- isolated slab with 6 metal-atom layers built from bulk P21/c ZrO2 in the (-111) orientation, unpassivated slab, 1 substitutional La at Zr and 1 substitutional F at O per 44 Å² in-plane cell, dopants in the second cation plane from the surface: r2SCAN+rVV10 (remark: not checked against measurements) shortest distance from La to F 3.62 Å, mean change in the bond vectors far from the dopants 0.02 Å